When BeCdSi2P4 (space group I-4) is calculated with DFT-PBEsol, the heat of formation is -0.26 eV per atom.
When rhombohedral LaPd2Ga (space group No. 166) is calculated with optB86b-vdW, the heat of formation is -0.83 eV per atom.
When tetragonal InTlBi2 (space group No. 122) is calculated with SevenNet-0 (machine-learned potential), the heat of formation is 0.09 eV per atom.
We ran PET-OMAD-S (machine-learned potential) on rhombohedral Hg5Se3Te2 (space group No. 160) and found that its heat of formation is -0.16 eV per atom.
When Cs2ZnCl2Br2 (space group I4/mmm) is calculated with r2SCAN-L, the heat of formation is -1.75 eV per atom.
We ran PET-OMAD-S (machine-learned potential) on trigonal Pb3SeTe2 (space group No. 164) and found that its heat of formation is -0.42 eV per atom.
We ran DFT-PBEsol on monoclinic RbAgAlF6 (space group No. 5) and found that its heat of formation is -2.56 eV per atom.
When K2ZnO2 (space group I4/mmm) is calculated with DFT-r2SCAN, the heat of formation is -1.46 eV per atom.
We ran DFT-HSE06 on monoclinic SrCa2PbTeSe3 (space group No. 6) and found that its heat of formation is -1.71 eV per atom.
We ran PET-MAD-S 1.6+D3(BJ) (machine-learned potential) on Ca2AgSb (space group Fm-3m) and found that its heat of formation is -0.76 eV per atom.
We ran DFT (LDA) on rhombohedral InSbO2 (space group No. 166) and found that its heat of formation is -1.36 eV per atom.
When tetragonal In6As5Sb (space group No. 115) is calculated with r2SCAN+D3(BJ)-ATM, the heat of formation is -0.34 eV per atom.
When orthorhombic SrIrIn2 (space group No. 63) is calculated with PET-OMat-S (machine-learned potential), the heat of formation is -0.41 eV per atom.
We ran SCAN+rVV10 on trigonal Cd3HgMn2Te6 (space group No. 156) (remark: not the ground state) and found that its heat of formation is -0.38 eV per atom.
When K2TiH6 (space group P-62m) is calculated with PET-OMat-S+D3(BJ) (machine-learned potential), the heat of formation is -0.31 eV per atom.
We ran DFT-PBEsol on hexagonal SrMg5 (space group No. 191) and found that its heat of formation is 0.00 eV per atom.
We ran rVV10 on monoclinic In2TiF6 (space group No. 12) and found that its heat of formation is -2.82 eV per atom.
When tetragonal La4Co2Zn2BC (space group No. 139) is calculated with DFT-PBEsol, the heat of formation is -0.16 eV per atom.
We ran SevenNet-0 (machine-learned potential) on Hg5S4Te (space group I-4m2) and found that its heat of formation is -0.13 eV per atom.
When Rb2CdO2 (space group Ibam) is calculated with SevenNet-0 (machine-learned potential), the heat of formation is -1.11 eV per atom.
We ran DFT-r2SCAN on monoclinic Fr2Au6Se3S (space group No. 8) and found that its heat of formation is -0.53 eV per atom.
When BiSc3In2N6 (space group P3m1) is calculated with DFT-r2SCAN, the heat of formation is -0.91 eV per atom.
We ran DFT-HSE06 on tetragonal NbRh2Hg (space group No. 139) and found that its heat of formation is -0.43 eV per atom.
We ran DFT-PBEsol on hexagonal TaNi5 (space group No. 189) and found that its heat of formation is -0.24 eV per atom.
When rhombohedral Mg2BiSbO6 (space group No. 148) is calculated with SevenNet-0 (machine-learned potential), the heat of formation is -1.93 eV per atom.
When tetragonal BeCu2SiS4 (space group No. 121) is calculated with PET-OMAD-S (machine-learned potential), the heat of formation is -0.64 eV per atom.
When CdZn4O2Te3 (space group R3m) is calculated with r2SCAN+D3(BJ), the heat of formation is -0.64 eV per atom.
When tetragonal HfPtGe2 (space group No. 129) is calculated with mBEEF, the heat of formation is -0.63 eV per atom.
When hexagonal Ti4InSiC2 (space group No. 187) is calculated with rSCAN (remark: doubtful: it includes the strain energy of another functional's geometry), the heat of formation is -0.86 eV per atom.
We ran DFT-HSE06 on trigonal Ta2NbSiC4 (space group No. 156) and found that its heat of formation is 0.00 eV per atom.
We ran MACE-MPA-0 (machine-learned potential) on monoclinic NbW4Mo (space group No. 12) and found that its heat of formation is -0.05 eV per atom.
When rhombohedral CaAuH3 (space group No. 160) is calculated with RPA@r2SCAN, the heat of formation is -0.23 eV per atom.